Compound	System	Theory	Remark	Result
Ta at the (20-21)[1-210] symmetric tilt grain boundary of hcp Ru	one solute atom per 0.72 nm²	r2SCAN meta-GGA	only its sign was checked against measurements; the host has moments that may be an artifact	change in ideal work of separation per segregant atom, Rice-Wang thermodynamic model, segregant remaining at its as-fractured site (negative if embrittling) 0.19 eV; change in work of separation per unit area (solute left in its as-cleaved position) 0.04 J/m^2
S solute atom in the Σ9 (114)/[1-10] symmetric tilt GB of face-centred cubic Cu	one solute atom per 1.08 nm²	RPBE	only its sign in r2SCAN was checked against measurements	change in ideal work of separation per segregant atom, Rice-Wang thermodynamic model, segregant remaining at its as-fractured site (negative if embrittling) -1.17 eV
interstitial B at the metastable form of the Σ5 (310)[001] symmetric tilt grain boundary in θ-CuAl2	one solute atom per 0.91 nm²	r2SCAN meta-GGA	not checked against measurements	solute-induced change in the work of separation per solute atom in the Rice-Wang model, lowest-energy site on either fracture surface (negative = embrittling) 0.25 eV; work of separation with solute minus that without, per area (solute at the most stable site of either fracture surface) 0.04 J/m^2; surface segregation energy from an interstitial site in bulk CuAl$_2$, solute at its most stable site on either fracture surface (negative if bound) -0.52 eV
Σ5 (310)[001] symmetric tilt CSL boundary in L1₂ Al$_3$Sc with Sc substituted by Cu	one solute atom per 1.06 nm²	RPBE	not checked against measurements	solute-induced change in the work of separation per solute atom in the Rice-Wang model, lowest-energy site on either fracture surface (negative = embrittling) -0.56 eV
interfacial H in the Rh(111)/SiO$_2$(0001) coincidence interface (crystalline SiO$_2$, α-quartz structure, O-terminated)	one solute atom per 0.81 nm², matched at 13:4 surface cells, rotated by 13.9°, SiO2 strained by -1.5% and -1.5%	r2SCAN meta-GGA	this method missed its lab check; an idealized interface, with no sites tried inside the SiO2; the host has moments that may be an artifact; the fracture surfaces are metastable; the bare oxygen-rich face may have a lower form	effect of solute on work of separation, per solute atom, Rice-Wang (positive = cohesion-enhancing, negative = embrittling), Rh-side fracture surface carrying the solute 0.40 eV; areal change in interface separation energy caused by the solute, solute left on the Rh surface 0.08 J/m^2
S at the Σ17 (530)[001] symmetric tilt boundary in bcc Mo	one solute atom per 0.87 nm²	DFT (PBEsol)	only its sign in r2SCAN was checked against measurements	solute-induced change in the work of separation per solute atom in the Rice-Wang model, lowest-energy site on either fracture surface (negative = embrittling) -2.12 eV
interstitial N at the coincidence interface of tetragonal WSi2(110) with N-terminated TiN(111)	one solute atom per 0.71 nm², matched at 4:9 surface cells, rotated by 0.2°, TiN strained by 1.2% and 0.4%	r2SCAN meta-GGA	this method missed its lab check; an idealized interface, with no sites tried inside the TiN; the fracture surfaces are metastable	Rice-Wang strengthening energy per solute atom (positive = strengthening, negative = embrittling), solute remaining on the TiN surface 1.22 eV; ΔW$_{sep}$/A, solute on the TiN fracture surface 0.28 J/m^2
S substituting for Si at the coincidence interface of C54 TiSi2(001) with bcc Ta(110)	one solute atom per 1.18 nm², matched at 6:15 surface cells, rotated by 10.7°, Ta strained by 1.6% and 0.2%, with a the shortest axis and c the longest	DFT (PBEsol)	the same calculation in r2SCAN missed its lab check; an idealized interface, with no sites tried inside the Ta; the conductor would break within itself first	effect of solute on work of separation, per solute atom, Rice-Wang (positive = cohesion-enhancing, negative = embrittling), Ta-side fracture surface carrying the solute -1.11 eV
interstitial H at the coincidence interface of Si-terminated CoSi2(111) with N-terminated wurtzite AlN(000-1)	one solute atom per 1.10 nm², matched at 9:13 surface cells, rotated by 13.9°, AlN strained by 0.7% and 0.7%	DFT (PBEsol)	the same calculation in r2SCAN missed its lab check; an idealized interface, with no sites tried inside the AlN; the conductor would break within itself first	Rice-Wang strengthening energy per solute atom (positive = strengthening, negative = embrittling), solute remaining on the CoSi$_2$ surface -0.24 eV
F segregated to the coincidence interface between Ir(111) and TiN(001)	one solute atom per 1.02 nm², matched at 16:11 surface cells, rotated by 4.3°, TiN strained by 3.6% and 0.3%	RPBE	the same calculation in r2SCAN missed its lab check; an idealized interface, with no sites tried inside the TiN	Rice-Wang strengthening energy per solute atom (positive = strengthening, negative = embrittling), solute remaining on the TiN surface -3.56 eV
zinc at the [1-10] tilt Σ11 (113) symmetric coincidence-site-lattice grain boundary in FCC Ir	one solute atom per 0.86 nm²	r2SCAN meta-GGA	only its sign was checked against measurements	solute-induced change in the work of separation per solute atom in the Rice-Wang model, lowest-energy site on either fracture surface (negative = embrittling) -1.00 eV; work of separation with solute minus that without, per area (solute at the most stable site of either fracture surface) -0.19 J/m^2
Ru in the Σ5 (001) twist grain boundary of FCC Rh	one solute atom per 0.72 nm²	r2SCAN meta-GGA	only its sign was checked against measurements	solute-induced change in the work of separation per solute atom in the Rice-Wang model, lowest-energy site on either fracture surface (negative = embrittling) -0.05 eV; work of separation with solute minus that without, per area (solute at the most stable site of either fracture surface) -0.01 J/m^2
interstitial H at the Σ9 (221)[1-10] symmetric tilt grain boundary in CsCl-type NiAl	one solute atom per 0.74 nm²	DFT (PBEsol)	not checked against measurements; the cut leaves faces that lie above the crystal's plain ones	solute-induced change in the work of separation per solute atom in the Rice-Wang model, lowest-energy site on either fracture surface (negative = embrittling) -0.81 eV
B at the coincidence interface of Mo(110) with Ti-terminated TiN(111)	one solute atom per 0.98 nm², matched at 14:13 surface cells, rotated by 0.8°, TiN strained by 0.2% and -2.7%	DFT (PBEsol)	the same calculation in r2SCAN missed its lab check; an idealized interface, with no sites tried inside the TiN	effect of solute on work of separation, per solute atom, Rice-Wang (positive = cohesion-enhancing, negative = embrittling), Mo-side fracture surface carrying the solute 0.24 eV
Zn_Mo substitutional defect at the (112) symmetric [1-10]-tilt grain boundary in C11b MoSi$_2$	one solute atom per 0.82 nm²	r2SCAN meta-GGA	not checked against measurements	solute-induced change in the work of separation per solute atom in the Rice-Wang model, lowest-energy site on either fracture surface (negative = embrittling) -2.37 eV; work of separation with solute minus that without, per area (solute at the most stable site of either fracture surface) -0.46 J/m^2; fracture-surface segregation energy, lowest over the sites of both surfaces, relative to substitutional solute in bulk MoSi$_2$ (negative = attractive) -3.45 eV
Cl substituting for Si at the coincidence interface of C54 TiSi2(001) with Ti-terminated TiN(111)	one solute atom per 1.38 nm², matched at 7:19 surface cells, rotated by 4.2°, TiN strained by -3.1% and -3.6%, with a the shortest axis and c the longest	r2SCAN meta-GGA	this method missed its lab check; an idealized interface, with no sites tried inside the TiN; may not be fully relaxed; the host has moments that may be an artifact; the interface was relaxed in a higher electronic state; the fracture surfaces are metastable; the conductor would break within itself first	Rice-Wang strengthening energy per solute atom (positive = strengthening, negative = embrittling), solute remaining on the TiN surface -2.73 eV; ΔW$_{sep}$/A, solute on the TiN fracture surface -0.32 J/m^2
C replacing Si at the coincidence-lattice interface between Si-terminated CoSi$_2$(111) and Ta-terminated TaN(0001) in the WC structure	one solute atom per 0.86 nm², matched at 7:12 surface cells, rotated by 10.9°, TaN strained by -2.2% and -2.2%	DFT (PBEsol)	the same calculation in r2SCAN missed its lab check; an idealized interface, with no sites tried inside the TaN; the conductor would break within itself first	Rice-Wang strengthening energy per solute atom (positive = strengthening, negative = embrittling), solute remaining on the CoSi$_2$ surface 1.60 eV
Al segregant at the N-terminated Ru(0001)/TiN(111) coincidence interface	one solute atom per 1.01 nm², matched at 16:13 surface cells, rotated by 13.9°, TiN strained by 0.3% and 0.3%	r2SCAN meta-GGA	this method missed its lab check; an idealized interface, with no sites tried inside the TiN	effect of solute on work of separation, per solute atom, Rice-Wang (positive = cohesion-enhancing, negative = embrittling), Ru-side fracture surface carrying the solute -0.14 eV; areal change in interface separation energy caused by the solute, solute left on the Ru surface -0.02 J/m^2
interfacial W in the Cu(111)/bcc-Ta(110) coincidence-lattice supercell	one solute atom per 0.78 nm², matched at 14:10 surface cells, rotated by 10.2°, Ta strained by 3.1% and -2.7%	DFT (PBEsol)	the same calculation in r2SCAN missed its lab check; an idealized interface, with no sites tried inside the Ta; the conductor would break within itself first	effect of solute on work of separation, per solute atom, Rice-Wang (positive = cohesion-enhancing, negative = embrittling), Ta-side fracture surface carrying the solute 1.14 eV
interstitial C at the Σ3 (112)[1-10] symmetric tilt grain boundary in fluorite CoSi2	one solute atom per 1.04 nm²	RPBE	not checked against measurements; the fracture surfaces are metastable	change in ideal work of separation per segregant atom, Rice-Wang thermodynamic model, segregant remaining at its as-fractured site (negative if embrittling) -0.12 eV